Computed values

Formula & Functional & Result \\
\hline
Er5Si3/Si(001) metal-semiconductor junction, with segregated In & DFT-r2SCAN & specific interfacial energy 0.53 J m⁻² \\
Y3Si5/Si(001) metal-semiconductor junction, with segregated Be & DFT-r2SCAN & specific interfacial energy 1.01 J m⁻² \\
Er3Si5 on Si(111), with segregated Zr & DFT-r2SCAN & specific interfacial energy -0.19 J m⁻² \\
Cu/diamond(111) metal-semiconductor junction & DFT-r2SCAN & specific interfacial energy 3.97 J m⁻² \\
interface between iron and lead & DFT-r2SCAN & γ_int 1.024 J m⁻²; W_sep 1.804 J m⁻² \\
MgAu/α-Ga2O3(0001) metal-semiconductor junction & DFT-r2SCAN & specific interfacial energy -3.11 J m⁻² \\
Na on diamond(001) & DFT-r2SCAN & specific interfacial energy 4.44 J m⁻² \\
RuO2 on InAlP2(001) & DFT-r2SCAN & specific interfacial energy -3.74 J m⁻² \\
ZrSi2/Si(110) metal-semiconductor junction, with segregated Se & DFT-r2SCAN & specific interfacial energy 0.91 J m⁻² \\
Er3Si5/Ge(110) metal-semiconductor junction & DFT-r2SCAN & specific interfacial energy 0.15 J m⁻² \\
Sc3CoC4/6H-SiC(000-1) metal-semiconductor junction & DFT-r2SCAN & specific interfacial energy 1.52 J m⁻² \\
YZn3/AlSb(110) metal-semiconductor junction & DFT-r2SCAN & specific interfacial energy 0.35 J m⁻² \\
Tl/Ge(001) metal-semiconductor junction & DFT-r2SCAN & specific interfacial energy 0.68 J m⁻² \\
Zr3Ir/6H-SiC(0001) metal-semiconductor junction & DFT-r2SCAN & specific interfacial energy 0.58 J m⁻² \\
Mg/β-Ga2O3(100) metal-semiconductor junction & DFT-r2SCAN & specific interfacial energy -4.96 J m⁻² \\
BaSi/GaN(10-10) metal-semiconductor junction & DFT-r2SCAN & specific interfacial energy 1.06 J m⁻² \\